When the Cl_{i} defect in CN4Si2 [Aea2, no. 41] (Δμ_i = 0 for all elements, relative to the elemental phases) is calculated with r2SCAN with HSE06 band edges (remark: a lower state may be missing; not checked against measurements), the formation energy with Fermi level in mid gap is 0.67 eV and the most stable charge with Fermi level in mid gap is -1 e.

When gaseous Ni(acac)⁻ (triplet, anion of: (acetylacetonato)nickel) is calculated with ωB97X-D3(BJ), the zero-point energy is 3.051 eV.